Calculated properties

1. gas-phase ion-pair formation e⁻ + PGMEA → CH3OCH2CH(O)CH3⁻ + CH3CO⁺ + e⁻, parent molecule: 1-methoxy-2-propyl acetate: CCSD(T)//ωB97X-D3(BJ) (remark: not checked against measurements) thermodynamic threshold (T = 0 K) 9.20 eV